Calculated properties

GGA-PBEsol predicts that Ni3Ag2AuIn6 (R-3) has a longitudinal sound velocity vl (polycrystalline) of 3.724 km/s, an isotropic aggregate VS of 1.684 km/s and a θD from elastic constants of 210.4 K.